Calculated properties

| Compound | Symmetry | System | Functional | Remark | Result |
|---|---|---|---|---|---|
| monoclinic HfO$_{2}$ | P2$_{1}$/c, no. 14 | Re on the Hf site (ReHf), N↑ − N↓ equivalent to 2 μB at q = -1 and 3 μB at q = -2 | DD-r2SCAN | a lower electronic state was found; one charge is never the lowest (negative U); the spin is unsure; such values missed their lab check | Franck–Condon shift d$_{FC}$ in charge state -1, from the geometry of charge state -2 2.30 eV |
| α-quartz SiO$_{2}$ | - | Pb on the Si site (PbSi), N↑ − N↓ equivalent to 0 μB at q = 0 and 1 μB at q = -1 | HSE06 hybrid DFT | such values missed their lab check | Franck–Condon shift d$_{FC}$ in charge state 0, from the geometry of charge state -1 1.53 eV; HR factor, q = 0, starting at the q = -1 geometry 66; effective phonon frequency ħΩ for charge state 0 in the 0/-1 configuration coordinate diagram 19 meV; Franck–Condon shift d$_{FC}$ in charge state -1, from the geometry of charge state 0 1.34 eV; HR factor, q = -1, starting at the q = 0 geometry 51; effective phonon frequency ħΩ for charge state -1 in the 0/-1 configuration coordinate diagram 21 meV |